Computed values

| Formula | Space group | Method | Remark | Mixing energy relative to Ge and Si in the P63/mmc structure [meV/atom] |
|---|---|---|---|---|
| ordered Si0.5Ge0.5 | #36 | PBE | doubtful | 31.47 |